Computed values

Crystal, Space group, Method, Remark, net magnetic moment μ [μB/atom]
tetragonal CsSc3Ru2Sn, I4/mmm, r2SCAN, the magnetic order is undecided, 0.03
trigonal GaHfSe3, P-3m1, r2SCANh, -, 0.00
Sr16PtSn7O32, P2/m, r2SCANh, -, 0.00
monoclinic NaSbO3·H2O, C2/m, r2SCAN+rVV10, -, 0.00
trigonal Ni9Ir2Zn, P-3m1, r2SCAN, -, 0.69
LaIn2, Imma, r2SCAN, -, 0.13
orthorhombic KB3CN2, Cmcm, r2SCAN, -, 0.00
monoclinic LiPr2TaO6, P2_1/c, r2SCAN, 4f moments left out, 0.00
rhombohedral In2O3, R-3, HSE06, -, 0.00
tetragonal Y2O2Te, I4/mmm, r2SCAN, -, 0.00
NaYTe2, R-3m, r2SCAN+rVV10, -, 0.00
cubic CoRu3Si4, Im-3m, r2SCAN, -, 0.12
cubic Ag7MnO12, F-43m, r2SCAN, -, 0.00
orthorhombic In2SeS2, Fddd, r2SCAN, -, 0.00
Rb7Sc15S18, R-3, PBEsol, -, 0.00
orthorhombic Sr3(SO4)F4, Pmma, HSE06, -, 0.00
monoclinic Li6GaAl(O2)8, C2/m, r2SCAN, -, 0.17
monoclinic Hg3SeS2, Cc, r2SCAN+rVV10, -, 0.00
tetragonal Mg3Ag5, P-4m2, LDA, -, 0.00
Ca4Fe14O25, P321, r2SCAN+U, -, 0.47
monoclinic ZnP2I, P2_1/c, r2SCAN, -, 0.00
monoclinic NdRhO3, P2_1/m, r2SCAN+rVV10, 4f moments left out, 0.00
BaAgScTe3, Cmcm, r2SCAN+rVV10, -, 0.00
tetragonal Mg2FeCo5As2, P4/mbm, r2SCAN, -, 0.77
hexagonal CsTi18Mo3C18O6, P-62m, r2SCAN, -, 0.00
monoclinic Ta14W6AsS39, Pm, r2SCAN+rVV10, -, 0.00
norbergite-type Al3BO6, -, r2SCAN, -, 0.00
hexagonal Li3RuIr6, P-6m2, r2SCAN+rVV10, -, 0.00
orthorhombic HgCd2BeO4, Pmn2_1, r2SCAN, -, 0.00
orthorhombic Hf2ZrGe3, Pnma, r2SCAN, -, 0.00
CaZn(CO3)2, P-4n2, r2SCAN, -, 0.00
triclinic BaMg16Zn15Te32, P1, HSEsol, -, 0.00